| Formula | Space group | Case | Method | Remark | Result |
|---|---|---|---|---|---|
| HfO$_{2}$(001) (monoclinic, fluorinated, bridging F: 7.6 nm⁻²) | - | - | PBEsol ΔSCF on r²SCAN+rVV10 geometries | its lab check passed, but had no case like this; one of several forms of this termination; the surface is metastable, as it has a lower form | bulk-like O 1s binding energy at about 5 Å depth (vacuum-level reference, calibrated using one measured line) 536.52 eV |
| monoclinic ZrO2 | P21/c | Ti on Zr's site, charge -2, spin 1, about C1 symmetry, nucleus: O with 3 Zr at 2.11 to 2.19 Å and 1 Ti at 2.31 Å, 2.31 Å from the atom with the most spin | DFT-HSE06 | - | ¹⁷O HFC principal value A$_{ii}$ (lowest in magnitude) 0.77 MHz; intermediate-magnitude principal value of the ¹⁷O hyperfine tensor 1.62 MHz; largest-magnitude principal value of the ¹⁷O hyperfine tensor 2.66 MHz; core-polarization contribution to the ¹⁷O isotropic hyperfine coupling constant 0.09 MHz |
| 3C-SiC | - | Pd diffusing interstitially, path: the lowest for long-range travel, charge 0 | DFT-HSE06 | not checked against measurements | diffusion barrier 1.92 eV |
| Si | Fd-3m | Sb on Si's site at the Frank partial of interstitial type, Burgers vector 1/3⟨111⟩, line along ⟨110⟩, fault plane (111), core structure: 5/7 ring, with every atom fourfold, one defect per 15.4 Å of line | dielectric-dependent r²SCAN hybrid on r²SCAN geometries | the same calculation in r2SCAN missed its lab check | dislocation binding energy of the defect with charge +1, positive if attractive 0.49 eV |
| aqueous equilibrium [TaO(OH)4(H2O)]⁻ + C4H6O6 ⇌ [Ta(C4H3O6)(OH)3]⁻ + 3 H2O | - | ligand, in any protonation state: L-tartrate | PBE0-D3(BJ)/SMD//B3LYP-D4 with 12 explicit outer waters | not checked against measurements, and ωB97M-V/SMD's mean absolute error on binding constants is 1.8 log units | log10(K$_{eq}$) at T = 25 °C 16.4 |
| amorphous SiO$_{2}$ surface with an OH density of 4.1 nm⁻² | - | reaction benzaldehyde → C7H6O* (in which the surface's O-Si bond parts), 1.45 nm² cell, gas at 10 Pa | transition-state theory on HSE06-D3(BJ)//r²SCAN+rVV10 | r2SCAN+rVV10 missed its lab check on sticking probabilities; one patch of a glass that a learned potential made; the slab has a lower form | log10 of the net turnover frequency in s⁻¹ at 150 °C, neglecting competing reactions -13.6; log10 of the net turnover frequency in s⁻¹ at 250 °C, neglecting competing reactions -10.1; log10 of the net turnover frequency in s⁻¹ at 350 °C, neglecting competing reactions -8.8; log10 of the net turnover frequency in s⁻¹ at 450 °C, neglecting competing reactions -7.8 |
| wurtzite-type Al$_{0.67}$Sc$_{0.33}$N with calcium substituted on 4.17% and silicon on 4.17% of the cation sites | - | stress-free, one quasi-random Al28Sc16Si2Ca2N48 cell, lowest unconstrained path found for polarization reversal in 48 formula units | HSE06 on r²SCAN+rVV10 geometries | not checked against measurements | energy barrier to polarisation reversal, ΔE$_{b}$ 53.5 meV per formula unit |
| clean RuAl(110) slab | - | C atom (bonded to 3 H and N; one of 3 alike) of intact adsorbed AlH3(NMe3), coverage 1.00 per nm² | RPBE ΔSCF on r²SCAN+rVV10 geometries | not checked against measurements; partly dissociated, with a bond stretched by over 18%; the hole is probably overscreened in this small cell; a charge-transfer final state, so the main line may lie higher | core-level C 1s binding-energy shift (relative to C bonded to 3 H and N in gaseous AlH3(NMe3), after adding the adsorbate-free surface's work function) -0.71 eV |
| bare amorphous InGaZnO4 | - | C atom (in C9H17N2Zr; bonded to 3 H and N; one of 4 alike) of reacted ZrCp(NMe2)3 (split into C9H17N2Zr (on O and Zn) and C2H6N (on Ga)), coverage 0.86 per nm² | HSE06 ΔSCF on r²SCAN+rVV10 geometries | not checked against measurements; one small patch, and a learned potential made the glass; other products may be lower | C 1s binding energy shift with respect to C bound to 3 H and one N in gas-phase CpZr(NMe2)3 0.76 eV |
| the gas-phase reaction Si(CH3)3(OCH3) + SiH(NH2)3 → SiH(CH3)3 + Si(NH2)3(OCH3) | - | second reactant: a molecular model of a hydride on nitride; surface modeled: silicon nitride | transition-state theory with Eckart tunneling on ωB97M-V//ωB97X-D3(BJ) | not checked against measurements | log10(k$_{∞}$/cm³ molecule⁻¹ s⁻¹) at 100 °C -31.5; log10(k$_{∞}$/cm³ molecule⁻¹ s⁻¹) at 200 °C -28.3; log10(k$_{∞}$/cm³ molecule⁻¹ s⁻¹) at 300 °C -26.2; log10(k$_{∞}$/cm³ molecule⁻¹ s⁻¹) at 400 °C -24.7 |
| Re2C | P63/mmc | (10-11) top surface, current along [-12-10], single crystal with fully diffuse surfaces | r²SCAN + a Boltzmann size-effect model | not checked against measurements; its bulk resistivity comes from a calculation that missed its lab check | resistivity of a 5 nm wide square wire at 295 K 42.4 μΩ cm; resistivity of a 10 nm wide square wire at 295 K 26.5 μΩ cm; resistivity of a 20 nm wide square wire at 295 K 18.5 μΩ cm |
| thermal atomic layer deposition of Mo on Mo(110) from MoOF$_{4}$ and H$_{2}$O, with MoOF$_{4}$ dosed first | - | doses: 10 Pa for 2 s then 100 Pa for 10 s, with 5 s purges | a mean-field microkinetic model on r²SCAN+rVV10//rev-vdW-DF2 (worse than guessing on published processes) | this model missed its lab check; saturation is unsure, as dense layers rebuild the surface; no growth of Mo, with solid MoO2 favoured; that may be false, as this functional puts deposition too far uphill | net areal density of Mo atoms added per cycle at 100 °C 0.00 atoms/nm²; net areal density of Mo atoms added per cycle at 200 °C 0.00 atoms/nm²; net areal density of Mo atoms added per cycle at 300 °C 0.00 atoms/nm²; net areal density of Mo atoms added per cycle at 400 °C 0.00 atoms/nm² |